hydroxylated anatase TiO2(001) surface (4.7 terminal OH/nm²), P atom (bonded to 3 O and C) of intact adsorbed BuPO3H2, coverage 0.78 per nm²
functional: r²SCAN ΔSCF on r²SCAN+rVV10 geometries
remark: its lab check passed, but had no case like this; the real surface's full reconstruction is left out
P 2p3/2 core ionization energy (relative to the vacuum level of the surface with no adsorbate, calibrated using one experimental peak): 139.16 eV